First-principles data

Bi₂O₆Zn (P4₂/mnm), (001) biaxial strain, ε∥ = +3%, ε⊥ = 0 by PBE → E_strain 15.48 meV atom⁻¹, average in-plane stress (tensile positive) 6.013 GPa
TaTi4C5 (R-3m), +1.5% uniaxial strain along [0001] by GFN1-xTB (tight binding) → E_strain 2.233 meV atom⁻¹, tension-positive uniaxial stress 5.337 GPa
BaBiNa (P6̄2m), (0001) in-plane biaxial strain of +2.25% by SevenNet-0 (machine-learned potential) → E_strain 4.010 meV atom⁻¹, average in-plane stress (tensile positive) 0.704 GPa
wurtzite SZn, (0001) in-plane biaxial strain of +2% by r2SCAN → E_strain 7.108 meV atom⁻¹, average in-plane stress (tensile positive) 3.025 GPa
SnPtS2Se2, sheet, +1.2% biaxial strain in its plane by HSEsol (remark: doubtful: it includes the strain energy of another functional's geometry) → E_strain 16.09 meV atom⁻¹
ordered ZnS₀.₅Se₀.₅ (P3m1), (0001) in-plane biaxial strain of +2.4% by PBEsol → E_strain 9.765 meV atom⁻¹, average in-plane stress (tensile positive) 3.174 GPa
ordered AlP₀.₅As₀.₅ (R3m), (0001) in-plane biaxial strain of +2.4% by LDA → E_strain 13.08 meV atom⁻¹, average in-plane stress (tensile positive) 3.994 GPa
ordered CsTlBr₀.₅Cl₂.₅ (I4mm), uniaxially strained by -3.6% along [100] by PET-OMAD-S (machine-learned potential) → E_strain 1.738 meV atom⁻¹, tension-positive uniaxial stress -0.412 GPa
SiGe2N4 (I-42d), -0.5% biaxial strain in the (001) plane by PET-OMat-S (machine-learned potential) → E_strain 0.506 meV atom⁻¹, average in-plane stress (tensile positive) -1.509 GPa
NiAgSi4 (P4/mmm), -3% biaxial strain in the (001) plane, other dimensions held by SevenNet-0 (machine-learned potential) → E_strain 14.65 meV atom⁻¹, average in-plane stress (tensile positive) -5.119 GPa
GeSi2O6 (C222), +1% uniaxial strain along [001] by PBE → E_strain 0.353 meV atom⁻¹, tension-positive uniaxial stress 0.790 GPa
PbCdSeTe (R3m), +2.4% biaxial strain in the (10-10) plane by PET-OMat-S (machine-learned potential) → E_strain 2.340 meV atom⁻¹, average in-plane stress (tensile positive) -1.096 GPa
ordered MgS₀.₅Te₀.₅ (P3m1), (0001) in-plane biaxial strain of -2% by PBEsol → E_strain 4.571 meV atom⁻¹, average in-plane stress (tensile positive) -1.374 GPa
rutile HfO2 (P42/mnm), +1% uniaxial strain along [110] by PBEsol → E_strain 1.542 meV atom⁻¹, tension-positive uniaxial stress 3.882 GPa
Ba3ZrTi2O9 (P4mm), +2% biaxial strain in the (001) plane by rigid-ion Morse (force field) (remark: doubtful) → E_strain 9.336 meV atom⁻¹, average in-plane stress (tensile positive) 5.312 GPa
cubic diamond (C), uniaxially strained by -2% along [001] by vdW-DF-cx → E_strain 7.268 meV atom⁻¹, tension-positive uniaxial stress -20.42 GPa